Calculated properties

r²SCAN gives YTiNO2 in I212121 a directionally averaged hole effective mass (harmonic mean) of 0.901 m₀. r2SCAN-L predicts that HfSn3S3Se5 in P3m1 has a directionally averaged hole effective mass (harmonic mean) of 0.651 m₀. r²SCAN gives RbSr2O6I in R-3 a directionally averaged hole effective mass (harmonic mean) of 2.845 m₀. TASK gives Sn2Ge2STe3 in R3m a directionally averaged hole effective mass (harmonic mean) of 2.696 m₀. DFT-LDA predicts that Cd2Si2P3As in C2 has a directionally averaged hole effective mass (harmonic mean) of 0.221 m₀. SCAN+rVV10 gives strontium zirconium oxide (Sr6ZrO8) in Fm-3m (remark: doubtful) a directionally averaged hole effective mass (harmonic mean) of 1.338 m₀. r²SCAN gives RbInS2 in I4/mcm a directionally averaged hole effective mass (harmonic mean) of 0.835 m₀. r²SCAN gives Li2Hg2TeSe in C2/m a directionally averaged hole effective mass (harmonic mean) of 0.306 m₀. r2SCAN+D3(BJ)-ATM gives Zr2TiS3H3I3 in Cm a directionally averaged hole effective mass (harmonic mean) of 1.140 m₀. HLE16 predicts that AsSeI in P3m1 has a directionally averaged hole effective mass (harmonic mean) of 0.730 m₀. rVV10 predicts that H2GaCl5 in P1 (remark: doubtful) has a directionally averaged hole effective mass (harmonic mean) of 1.924 m₀. GGA-PBEsol predicts that magnesium mercury zinc telluride (MgHg2ZnTe4) in P-4m2 has a directionally averaged hole effective mass (harmonic mean) of 0.085 m₀, a G_VRH of 14.94 GPa, an isotropic Young's modulus in the Voigt–Reuss–Hill (VRH) scheme of 40.08 GPa, an elastic tensor component C11 of 67.47 GPa and an elastic tensor component C12 of 23.84 GPa. GGA-PBEsol predicts that potassium lanthanum zirconium oxide (KLaZr2O6) in P4/mmm (remark: doubtful: two programs disagree under PBEsol) has a directionally averaged hole effective mass (harmonic mean) of 1.341 m₀. GAM gives lanthanum thallium oxide (LaTlO3) in P6_3/mmc a directionally averaged hole effective mass (harmonic mean) of 3.587 m₀. r²SCAN gives CaPbSe2 in R-3m a directionally averaged hole effective mass (harmonic mean) of 0.305 m₀. mBJ gives BeZnS2 in I-42d a directionally averaged hole effective mass (harmonic mean) of 0.583 m₀.